DFT results

Within PBEsol, the (10-10) surface plane of yuanjiangite (AuSn) (3.8 Å film) is found to have a mean nearest-neighbour distance of 2.744 angstrom, a distance between the top and bottom atomic planes of the slab of 1.912 angstrom and a minimum distance between any two atoms of 2.744 angstrom.
The (0001) surface plane of Fe4CoNi2 (space group R-3m) (5.7 Å film) was studied in PBE, where its mean nearest-neighbour distance equals 2.336 angstrom, its distance between the top and bottom atomic planes of the slab equals 4.620 angstrom and its minimum distance between any two atoms equals 2.310 angstrom.
Within r²SCAN, the (010) surface plane of Pt3NiSi4 (space group P2_1/m) (8.8 Å film) is found to have a mean nearest-neighbour distance of 2.328 angstrom, a distance between the top and bottom atomic planes of the slab of 7.149 angstrom and a minimum distance between any two atoms of 2.210 angstrom.
The (11-20) surface plane of HfTiN2 (space group P-6m2) (4.6 Å film) was studied in PBE, where its mean nearest-neighbour distance equals 2.016 angstrom, its distance between the top and bottom atomic planes of the slab equals 2.963 angstrom and its minimum distance between any two atoms equals 1.926 angstrom.
Within r²SCAN, the (010) surface plane of Ba3P4 (space group Fdd2) (13.8 Å film) is found to have a mean nearest-neighbour distance of 2.649 angstrom, a distance between the top and bottom atomic planes of the slab of 12.12 angstrom and a minimum distance between any two atoms of 2.220 angstrom.
Within PBEsol, the (100) surface plane of NiCuAl2 (space group Imm2) (8.2 Å film) is found to have a mean nearest-neighbour distance of 2.417 angstrom, a distance between the top and bottom atomic planes of the slab of 6.923 angstrom and a minimum distance between any two atoms of 2.366 angstrom.
Within rev-vdW-DF2, a 2D sheet of CdI2-type FeBr2 (1 layer) is found to have a mean nearest-neighbour distance of 2.602 angstrom, a height difference Δz between the highest and lowest atoms of 3.021 angstrom and an a of 3.670 angstrom.
Within PBE, the (11-20) surface plane of BaPtSb (space group P-6m2) (6.9 Å film) is found to have a mean nearest-neighbour distance of 2.905 angstrom, a distance between the top and bottom atomic planes of the slab of 4.821 angstrom and a minimum distance between any two atoms of 2.594 angstrom.
A 2D sheet of FeSe (space group P4/nmm) (2 layers) was studied in rev-vdW-DF2 (remark: doubtful), where its mean nearest-neighbour distance equals 2.299 angstrom, its height difference Δz between the highest and lowest atoms equals 8.317 angstrom and its average interlayer spacing equals 5.505 angstrom.
The (11-20) surface plane of Na3YCl6 (space group R-3) (14.1 Å film) was studied in PBEsol, where its mean nearest-neighbour distance equals 2.627 angstrom, its distance between the top and bottom atomic planes of the slab equals 12.89 angstrom and its minimum distance between any two atoms equals 2.509 angstrom.
The (100) surface plane of LiMnAs (space group P4/nmm) (7.6 Å film) was studied in PBEsol (remark: not the ground state), where its mean nearest-neighbour distance equals 2.389 angstrom, its distance between the top and bottom atomic planes of the slab equals 6.255 angstrom and its minimum distance between any two atoms equals 2.305 angstrom.
The (100) surface of LaRh2As2 (space group P4/nmm) (8.7 Å film) was studied in PBE, where its mean nearest-neighbour distance equals 2.577 angstrom, its distance between the top and bottom atomic planes of the slab equals 7.082 angstrom and its minimum distance between any two atoms equals 2.418 angstrom.
The (11-20) surface plane of InGa2Sb2As (space group P3m1) (4.3 Å film) was studied in PBEsol, where its mean nearest-neighbour distance equals 2.549 angstrom, its distance between the top and bottom atomic planes of the slab equals 3.189 angstrom and its minimum distance between any two atoms equals 2.405 angstrom.
A sheet of BAs (space group P-6m2) (1 layer) was studied in rev-vdW-DF2, where its mean nearest-neighbour distance equals 1.946 angstrom, its height difference Δz between the highest and lowest atoms equals 0.000 angstrom and its a equals 3.371 angstrom.
Within PBEsol, the (11-20) surface plane of Ti2NO (space group R-3m) (6.0 Å film) is found to have a mean nearest-neighbour distance of 2.013 angstrom, a distance between the top and bottom atomic planes of the slab of 4.557 angstrom and a minimum distance between any two atoms of 1.997 angstrom.
The (11-20) surface plane of InAlSb2 (space group P3m1) (6.8 Å film) was studied in PBE, where its mean nearest-neighbour distance equals 2.724 angstrom, its distance between the top and bottom atomic planes of the slab equals 5.183 angstrom and its minimum distance between any two atoms equals 2.662 angstrom.
Within PBEsol, the (010) surface of Ta3CN2 (space group Amm2) (13.7 Å film) is found to have a mean nearest-neighbour distance of 2.057 angstrom, a distance between the top and bottom atomic planes of the slab of 12.77 angstrom and a minimum distance between any two atoms of 1.976 angstrom.
Within LDA, the (11-20) surface plane of MgSnSSe (space group R3m) (3.9 Å film) is found to have a mean nearest-neighbour distance of 2.484 angstrom, a distance between the top and bottom atomic planes of the slab of 2.035 angstrom and a minimum distance between any two atoms of 2.415 angstrom.
Within PBE, the (0001) surface plane of Mn3Sn (space group P6_3/mmc) (4.3 Å film) is found to have a mean nearest-neighbour distance of 2.658 angstrom, a distance between the top and bottom atomic planes of the slab of 2.955 angstrom and a minimum distance between any two atoms of 2.624 angstrom.
The (001) surface of C54 TiSi2 (space group Fddd) (4.3 Å film) was studied in PBEsol, where its mean nearest-neighbour distance equals 2.467 angstrom, its distance between the top and bottom atomic planes of the slab equals 2.200 angstrom and its minimum distance between any two atoms equals 2.439 angstrom.
The (100) surface plane of HfWO4 (space group Cmmm) (6.8 Å film) was studied in PBEsol, where its mean nearest-neighbour distance equals 1.942 angstrom, its distance between the top and bottom atomic planes of the slab equals 6.516 angstrom and its minimum distance between any two atoms equals 1.867 angstrom.
Within PBE+D3(BJ), a 2D sheet of HfZrSe2Te2 (space group Pm) (2 layers) is found to have a mean nearest-neighbour distance of 2.735 angstrom, a height difference Δz between the highest and lowest atoms of 9.778 angstrom and an average interlayer spacing of 6.376 angstrom.
The (110) surface plane of Fe2CoPd (space group P4/mmm) (5.8 Å film) was studied in PBE, where its mean nearest-neighbour distance equals 2.472 angstrom, its distance between the top and bottom atomic planes of the slab equals 3.952 angstrom and its minimum distance between any two atoms equals 2.383 angstrom.
Within PBEsol, the (110) surface of Fe5Co4Ni (space group P4/mmm) (4.0 Å film) is found to have a mean nearest-neighbour distance of 2.336 angstrom, a distance between the top and bottom atomic planes of the slab of 2.090 angstrom and a minimum distance between any two atoms of 2.332 angstrom.